Computed values

Task: estimate the r²SCAN+rVV10 result for monoclinic Hf0.5Zr0.5O2 (P21/c) (coherent with the (111) plane of the polar phase at +3% biaxial strain, in its own most stable orientation, one SQS supercell (Hf16Zr16O64)).
Answer: effective coordination number of hafnium 6.7, mean bond length around Hf 2.132 Å, effective coordination number of zirconium 6.7, mean bond length around Zr 2.143 Å, effective coordination number of oxygen 3.4 and mean bond length around O 2.135 Å

Q: What does r²SCAN+rVV10 give for tetragonal HfO2 (P42/nmc) (0% biaxial strain relative to the polar phase's (101) plane, lowest-energy orientation for this phase)?
A: The effective coordination number of hafnium is 6.6, the mean bond length around Hf is 2.137 Å, the effective coordination number of oxygen is 3.3 and the mean bond length around O is 2.137 Å.